First-principles data

Formula  Symmetry  System  Theory  Remark  Result
Zr3TaTe8  R-3m  sheet, 1 layer  optPBE-vdW  doubtful  DOS within ~0.2 eV of EF 0.381 states/eV per atom
monoclinic Sn2Cu2Au3Ag  #6  neutral missing copper atom (VCu) (next to 1 Ag, 3 Au, 2 Cu and 4 Sn), 32-atom host supercell, chemical potentials taken from the elemental phases  r2SCAN  doubtful: it includes the strain energy of another functional's geometry  formation enthalpy 0.16 eV
CoAl2Si2  C2/m  (010) surface, 7.3 Å film  PBEsol  -  DOS within ~0.2 eV of EF 0.327 states/eV per atom
monoclinic Au6RhZr2  #12  -  PBEsol  -  DOS within ~0.2 eV of EF 0.400 states/eV per atom